First-principles data

## GaAs (dopant: Be, doping density: 10^19/cm³, growth: 600 °C at anion share 0.5)
VASP (PBEsol with hybrid band edges) results
remark: in holes, at the solubility limit
log₁₀(doping limit/cm⁻³): 19.54

## aluminum-doped 4H-SiC with a doping concentration of 10^18.4 cm⁻³, grown at 1650 °C and anion share 1
HSE06 defect energies in mass action results
remark: in holes, at the solubility limit
log₁₀(doping limit/cm⁻³): 18.37

## Ge, doped with 10^20.2 cm⁻³ Ga, grown at 875 °C
VASP (PBEsol) results
remark: in holes, at the solubility limit
log₁₀(doping limit/cm⁻³): 20.94

## synthetic diamond (C) grown at 1700 °C and containing boron impurities at 10^19.3 per cm³
VASP (PBEsol) results
remark: in holes, at the solubility limit
log₁₀(doping limit/cm⁻³): 20.32